{"formula": "TiFeNiSn", "sg": "F-43m, #216", "xc": "r2SCAN", "real part of the dielectric function at 633 nm": 10, "imaginary permittivity ε″ at 633 nm": 19}
{"formula": "ScTa2C2", "sg": "C2/c", "xc": "r2SCAN", "number of electrons in occupied 3d states per Sc atom": 1.8, "normalized first moment of the occupied Sc 3d projected density of states about EF [eV]": -2.64, "number of electrons in occupied 5d states per Ta atom": 3.8, "normalized first moment of the occupied Ta 5d projected density of states about EF [eV]": -3.24, "number of electrons in occupied 2p states per C atom": 3.3, "normalized first moment of the occupied C 2p projected density of states about EF [eV]": -4.01}
{"formula": "Ag4Mo5O17", "sg": "P-1", "xc": "HSE06", "calculated minimum vertical gap between the valence and conduction bands [eV]": 2.77, "calculated Eg (with SOC) [eV]": 2.74}
{"formula": "Sr2PdSn2", "sg": "C2/m, #12", "xc": "r2SCAN", "46 component of the elastic stiffness tensor in Voigt notation [GPa]": 2.9}
{"formula": "Ba2MnTe3", "sg": "Cmcm, #63", "xc": "r2SCAN+rVV10", "largest local spin moment inside an integration sphere [Bohr magnetons]": 4.31}
{"formula": "K2BeCl4", "sg": "P2_1/m, #11", "experimental value": "K2BeCl4 (phase not stated): formation enthalpy -1406.7 kJ/mol (298 K)", "xc": "r2SCAN+rVV10", "ΔHf [eV atom⁻¹]": -2.11}
{"formula": "CuMnFeO4", "sg": "P4_122, #91", "xc": "r2SCAN+U", "conduction-band effective mass parallel to the ab plane [mₑ]": 4.5, "effective electron mass in the c direction [mₑ]": 0.98}
{"formula": "NaCdGe", "sg": "Imm2, #44", "xc": "r2SCAN", "resistivity × MFP, worst axis [×10⁻¹⁶ Ω m²]": 37.2}
{"formula": "Mo4ZnGaC2", "sg": "P-6m2, #187", "xc": "r2SCAN", "CIELAB lightness L*": 74, "a* value": 2, "b* (CIELAB color)": 0.00, "CIELAB chroma C*": 2}
{"formula": "LaPt5Si2", "sg": "Immm, #71", "xc": "r2SCAN", "La-5d N(EF) per eV per La atom": 0.36, "La-4f N(EF) per eV per La atom": 0.062, "Pt-5d N(EF) per eV per Pt atom": 0.33, "Si-3p N(EF) per eV per Si atom": 0.28}
{"formula": "ScNiGa4", "sg": "Cmcm, #63", "xc": "r2SCAN", "Sc-3d N(EF) per eV per Sc atom": 0.55, "Ni-3d N(EF) per eV per Ni atom": 0.27, "Ga-4s N(EF) per eV per Ga atom": 0.043, "Ga-4p N(EF) per eV per Ga atom": 0.17}
{"formula": "Li3LaI6", "sg": "C2, #5", "xc": "r2SCAN+rVV10 shifted to the HSE06 gap", "photon energy hν at the 1 per micron onset of direct absorption [eV]": 4.22, "calculated onset energy in excess of the band gap Eg [eV]": 0.17, "photon energy hν at the 10 per micron onset of direct absorption [eV]": 4.37, "α at 589 nm (direct transitions only) [per μm]": 0.00, "theoretical maximum power conversion efficiency of a 0.5 μm thick solar cell from direct absorption [%]": 0.0}